Simulation summary

GGA-PBEsol gives CuTi2Sb2P (Cm) a formation energy per atom of -0.4 eV per atom.
WC gives Na2CuAsTe4 (I-42m) a formation energy per atom of -0.2 eV per atom.
HSE06 gives W3N2 (R-3m) a formation energy per atom of -0.2 eV per atom.
r2SCAN+D3(BJ) gives ordered In0.2Al0.8P (Imm2) (remark: doubtful: it includes the strain energy of another functional's geometry) a formation energy per atom of -0.6 eV per atom.